Computed values

GaAlAsSb [#156], ε_biax = -1.6% in the (0001) plane by PBE → computed band gap 0.22 eV
ZrWGe2 [#71], lattice parameters set to ZrTaGe2 values by PBE → computed band gap 0.00 eV